Crystal  Space group  System  Functional  Computed largest energy gap near the Fermi level [eV]  Computed ε(lowest unoccupied) − ε(highest occupied) [eV]
cesium carbonate (Cs$_2$CO$_3$)  P2$_1$/c, #14  neutral oxygen vacancy (site 2 of 3), 24-atom simulation cell  HSE06  2.966  2.966